First-principles data

At the r2SCAN level, ordered Cr-for-Ti substitution (1 per 8 Ti sites) in titanium(III) nitride [Fm-3m] (neutral Ti7CrN8 cell of symmetry Fm-3m, in tension along [100], other stresses relaxed) (remark: the structure may change to another form before the highest stress; the magnetic moment jumps along the path) shows a total magnetic moment of the 16-atom cell at a tensile strain of 7.5% of 1.52 μB, a total magnetic moment of the 16-atom cell at a tensile strain of 10% of 2.41 μB, a total magnetic moment of the 16-atom cell at a tensile strain of 12.5% of 2.5 μB, a total magnetic moment of the 16-atom cell at a tensile strain of 15% of 2.43 μB, a total magnetic moment of the 16-atom cell at a tensile strain of 17.5% of 2.35 μB and a total magnetic moment of the 16-atom cell at a tensile strain of 20% of 2.26 μB.
According to PBEsol + defect scattering theory, a carbon interstitial next to a vacancy on the aluminum sublattice in AlCu3 [Pmmn] (a < b setting) (remark: not checked against measurements; only metastable, as the same atoms are lower as a pair; another form has nearly the same energy) has an orientationally averaged specific residual resistivity (dilute limit) of 11.7 μΩ cm per at.%.
According to r²SCAN molecular dynamics, a recoiling N atom in BN [F-43m] (bonded to 4 B, 184-atom cell at 0 K, kicked along [0.17 -1 0.01], 48° from pointing at a bonded neighbour, on a line that passes 0.6 Å from the N atom 3.6 Å ahead, one trajectory after a recoil of 29.7 eV) has an E_pot(t = 26.17 fs) − E_pot(perfect crystal) of 25.92 eV, an E_pot(t = 40.4 fs) − E_pot(perfect crystal) of 24.76 eV, an E_pot(t = 58.54 fs) − E_pot(perfect crystal) of 21.12 eV, an E_pot(t = 88.59 fs) − E_pot(perfect crystal) of 21.21 eV and an E_pot(t = 130.35 fs) − E_pot(perfect crystal) of 20.87 eV.
According to r²SCAN+rVV10//rev-vdW-DF2, SiI3CH3* → CH3* + SiI3* on the Sc/Si-terminated ScSi(010) surface (lattice parameters c < a < b) (remark: the same calculation in rev-vdW-DF2 missed its lab check; it probably has a faster way to split; only an estimate, as no saddle converged; a reactant or product has no intact minimum) has an ETS relative to the gas-phase reactant of -1.02 eV.
At the HSE06 level, La on Zr's site next to a vacancy of O in ZrSiO4 [I41/amd] (charge 0, spin 1/2, about Cs symmetry, nucleus: O with 1 Si at 1.61 Å, 1 Zr at 2.18 Å and 1 La at 2.31 Å, 5.7 Å from the atom with the most spin) (remark: this charge is never the stable one) shows a principal component of A(¹⁷O) with the smallest absolute value of -5.31 MHz, a ¹⁷O HFC principal value Aii (second largest in magnitude) of -5.33 MHz, a ¹⁷O A-tensor eigenvalue of largest magnitude of -7.45 MHz and an A_iso^core(¹⁷O) of 0.43 MHz.
According to r2SCAN, V_As close to the interface of Al2O3 and As-terminated GaAs(001) (3.6 Å into the GaAs from interface 1, the upper As-terminated (001) face of GaAs against Al2O3, at a site bonded to 4 Ga) (remark: one site in one model; one charge is only metastable; includes a wider rearrangement of the stack; the defect moves or rebonds away from this site; the same calculation in HSE06 missed its lab check) has a trap energy ET − EV for the +3/+1 transition, with respect to the GaAs valence band of -0.34 eV and a trap energy ET − EV for the +2/+1 transition, with respect to the GaAs valence band of -0.67 eV.
According to LAK ΔSCF on r²SCAN geometries, a W atom (bonded to 10 W at 2.57 to 3.20 Å and 2 Hf at 3.22 to 3.56 Å; 2.0 Å from the defect's centre; in the electrode's outer plane) at an O vacancy (1.9 Å into the monoclinic HfO2(010) from the electrode's outer plane) in a stack of metal-insulator-metal stack (monoclinic HfO2(010), W(110) electrodes, O excess of 5.6 atoms/nm²) (remark: atoms' shifts narrowly missed their lab check; one small model of the interface) has a defect-induced shift in the W 4f binding energy of the same atom of -0.49 eV.
At the r²SCAN+rVV10//rev-vdW-DF2 level, the decomposition of AlH(CH3)2* to AlH(CH3)* + CH3* on amidinate-covered Al/Ni-terminated NiAl(110) at 1.2 iPr-amd/nm² (1.64 nm² cell, iPr-amd: N,N'-diisopropylacetamidinate) (remark: the same calculation in rev-vdW-DF2 missed its lab check on clean surfaces' barriers; the clean surface's cell may differ in width) shows a change in transition-state energy from the clean surface, with both energies relative to the gas of 0.18 eV.